First-principles data

- LiAgPb2Cl6 (R3), neutral antisite Ag on the Pb sublattice (site 1 of 2), supercell of 40 atoms: PBEsol computed largest spacing between adjacent energy levels near the Fermi level 3.202 eV, computed HOMO-LUMO gap 0.000 eV
- Ir2ZnGa (1 1 0) (P4/mmm), 12.7 Å thick film: HSE06 computed band-gap energy 0.00 eV
- CaRh2Ge2 (P4/nmm), (100) surface, 8.4 Å film: r2SCAN+SOC density of electronic states g(E) within roughly 0.2 eV on either side of the Fermi level 0.379 states/eV per atom
- LuFe4B (P6/mmm), substitutional C on the B site, substitution level 1/6: PBEsol+DMFT largest persistent d-electron local moment in the paramagnet 1.562 μB, largest instantaneous d-electron local moment 2.245 μB
- Sc2BiSe (10-10) (R-3m), 3.4 Å thick film: r2SCAN work function Φ 4.03 eV
- Pt2PdCu3 (P4/mmm): PBEsol B0 211 GPa
- Ca6Cu2N4SO (I4/mmm): PBEsol+U density of electronic states g(E) within roughly 0.4 eV on either side of the Fermi level 0.457 states/eV per atom
- Y3CoTe (0 1 0) (P21/m), 3.9 Å thick film: PBEsol mean nearest-neighbour (NN) spacing 2.533 Å, slab thickness between the outermost nuclei 2.724 Å, minimum distance between any two atoms 2.171 Å
- KNaZn3O4 (Cm), neutral O vacancy (next to 1 Na and 3 Zn), 27-atom cell, from the pure elements: r2SCAN+D4 E_f 4.19 eV
- TiNb3Co4Cu2 (Amm2): vdW-DF2 (remark: doubtful: it includes the strain energy of another functional's geometry) mixing energy relative to Ti2Co2Cu and Nb2Co2Cu in the P4/mbm structure 5.712 meV/atom
- vysotskite (PdS) (P42/m), Cr substituting for Pd (site 2 of 3), 1 in 16: PBEsol+SOC net spin magnetic moment per cell 3.927 μB, highest spin magnetic moment among all atomic sites 3.376 μB, largest single-atom μ_orb (magnitude) 0.024 μB
- Hf6MnVN2 (Amm2): PBEsol V/N 15.6 Å3/atom